Calculated properties

Task: estimate the rigid-ion Morse (force field) result for stishovite (SiO2) (P42/mnm).
Answer: relative energy E_rel (reference: P1 structure) 52.52 meV/atom